r²SCAN run on Ti (P63/mmc, hexagonal), freestanding 1.86 nm thick membrane with (0001) surface orientation, made, 8-atomic-layer-thick film (remark: magnetic here, unlike the bulk, perhaps spuriously; functionals differ widely on its moments) finished: DOS at EF = 0.813 states/(eV atom)
r²SCAN run on CoSi (P213), free-standing 1.75 nm thick (100) film, 32 atomic layers, both faces Co/Si-terminated and cut 0.87 Å above the next Co/Si layer, with 5.2 N atoms/nm² adsorbed in an ordered layer on the top face (remark: magnetic here, unlike the bulk, perhaps spuriously; functionals differ widely on its moments) finished: density of states at the Fermi energy per conductor atom = 0.250 states/(eV atom)
PBEsol on rescaled r2SCAN geometries run on PdSi (Pnma, orthorhombic), freestanding 0.69 nm thick membrane with (010) surface orientation, made, 4-atomic-layer-thick film finished: DOS at EF = 0.296 states/(eV atom)
PBEsol run on Al (Fm-3m, cubic), randomly distributed substitutional Ag on Al sites, c = 5.8/100 per lattice site finished: DOS at EF = 0.38 states/(eV atom)
r²SCAN run on AlOs (Pm-3m, cubic), freestanding 0.21 nm thick membrane with (110) surface orientation, made, thickness of 1 atomic plane (remark: the relaxation wasn't fully converged; magnetic here, unlike the bulk, perhaps spuriously) finished: DOS at EF = 0.591 states/(eV atom)
LDA on PBEsol geometries run on amorphous Ta24Ti36N40, melt-quenched (remark: a learned potential made the glass) finished: density of states at the Fermi energy N(EF) = 0.52 states/(eV atom)
r²SCAN run on NbSi2 (P6222, hexagonal), unsupported Ø 1.08 nm nanowire with [2-1-10] axial orientation, made, 30 atoms per unit cell, composition Nb10Si20 (remark: partly reconstructed from the ideal cut; magnetic here, unlike the bulk, perhaps spuriously; functionals differ widely on its moments; its moments gain little, and may vanish with more k-points) finished: DOS at EF = 0.430 states/(eV atom)
LDA on PBEsol geometries run on amorphous Ti60Si15C25, melt-quenched (remark: some light atoms bonded to each other; a learned potential made the glass) finished: density of states at the Fermi energy N(EF) = 0.73 states/(eV atom)
PBEsol on rescaled r2SCAN geometries run on TaSi2 (P6222, hexagonal), unsupported Ø 0.47 nm nanowire with [0001] axial orientation, made, 8 atoms per unit cell, composition Ta3Si5 finished: DOS at EF = 0.847 states/(eV atom)
r²SCAN run on MoP (P-6m2, hexagonal), freestanding 1.13 nm thick membrane with (11-20) surface orientation, made, 7-atomic-layer slab, ordered F adsorption on the top side at a coverage of 5.6 × 10¹⁴ atoms/cm² (remark: magnetic here, unlike the bulk, perhaps spuriously; functionals differ widely on its moments) finished: density of states at the Fermi energy per conductor atom = 0.393 states/(eV atom)
r²SCAN run on TaAs (I41md), free-standing 0.59 nm thick (001) film, 4 atomic layers, unlike faces with the top one Ta-terminated, with 8.4 F atoms/nm² adsorbed in an ordered layer on the top face finished: density of states at the Fermi energy per conductor atom = 0.502 states/(eV atom)
PBEsol run on AlNi (Pm-3m, cubic), randomly distributed substitutional S on Al sites, defect-to-lattice-site ratio 11.8:100, corresponding to 24% of the aluminum positions (remark: the lattice partly rebuilt itself on relaxing; not fully relaxed) finished: DOS at EF = 0.38 states/(eV atom)